According to DFT-r2SCAN, an O atom (bonded to 1 In, 1 Ga and 2 Zn; 3.28 Å from the defect) at an O vacancy (charge +2; the missing O was bonded to 1 Ga and 2 Zn; nearest metals Zn at 2.6 Å, Zn at 2.8 Å, Zn at 2.9 Å, Ga at 2.9 Å and Ga at 3.5 Å) in a-InGaZnO₄ (remark: not checked against measurements; a learned potential made the glass; without the cell's charged background, about 0.2 eV higher per unit of positive charge; with the core hole its sign may differ) has an initial-state O 1s binding-energy shift (relative to its element's mean in the defect-free film) of 0.66 eV and an initial-state O 1s binding-energy shift (relative to the same atom without the defect) of 0.12 eV.